Calculated properties

We ran r²SCAN on Sc4MgGa3 [R-3m] and found that its plasma energy is 3.24 eV, its root-mean-square Fermi velocity is 3.91 ×10⁵ m/s, its bulk resistivity × electron mean free path is 20.5 ×10⁻¹⁶ Ω m², its min. plasma freq. is 2.97 eV, its largest principal plasma frequency is 3.36 eV and its figure of merit ρλ along the optimal transport axis is 18.9 ×10⁻¹⁶ Ω m².

When Sn3Te3Se [P21/m] is calculated with r2SCAN+rVV10, the plasma energy is 2.79 eV, the root-mean-square Fermi velocity is 5.00 ×10⁵ m/s, the bulk resistivity × electron mean free path is 32.9 ×10⁻¹⁶ Ω m², the min. plasma freq. is 2.55 eV, the largest principal plasma frequency is 3.00 eV and the figure of merit ρλ along the optimal transport axis is 28.5 ×10⁻¹⁶ Ω m².

When Hf6Co5 [Immm] is calculated with r²SCAN, the plasma energy is 3.34 eV, the root-mean-square Fermi velocity is 3.82 ×10⁵ m/s, the bulk resistivity × electron mean free path is 18.4 ×10⁻¹⁶ Ω m², the min. plasma freq. is 2.74 eV, the largest principal plasma frequency is 3.78 eV and the figure of merit ρλ along the optimal transport axis is 14.6 ×10⁻¹⁶ Ω m².

When Au5Zn4Sn [P4/mmm] is calculated with r²SCAN, the plasma energy is 7.16 eV, the root-mean-square Fermi velocity is 11.4 ×10⁵ m/s, the bulk resistivity × electron mean free path is 11.8 ×10⁻¹⁶ Ω m², the min. plasma freq. is 6.70 eV, the largest principal plasma frequency is 7.38 eV and the figure of merit ρλ along the optimal transport axis is 11.4 ×10⁻¹⁶ Ω m².